DFT results

We ran PET-OMat-S (machine-learned potential) on Mo<sub>2</sub>Pt<sub>4</sub>NiSi<sub>5</sub> (space group Pm) and found that its bulk modulus B is 181 GPa.

When Fe2Co4SbSi (space group R-3m) is calculated with MACE-MPA-0 (machine-learned potential), the bulk modulus B is 202 GPa.

When Hg5S4Se (space group R3m) is calculated with PET-OMAD-S (machine-learned potential), the bulk modulus B is 56 GPa.

When Ga<sub>3</sub>PAs<sub>2</sub> (space group Imm2) (at the lattice parameters of In<sub>3</sub>PAs<sub>2</sub>) is calculated with MACE-MPA-0 (machine-learned potential), the bulk modulus B is 18 GPa.